Computed values

Ag$_2$CdSe$_3$SnTe in Cm
functional: B1WC
remark: doubtful: the gap is so narrow that the bands may be crossed or inverted
calculated energy band gap: 0.14 eV

TaW$_7$ in Cmmm
functional: GAM
calculated energy band gap: 0.00 eV

Cr$_3$Hf$_2$N$_7$Ti$_2$ in R3m, at a pressure of 12 GPa
functional: DFT (PBEsol)
calculated energy band gap: 0.00 eV

CdF$_6$MgTl$_2$ in P4/mmm
functional: HSE06 hybrid DFT
calculated energy band gap: 5.06 eV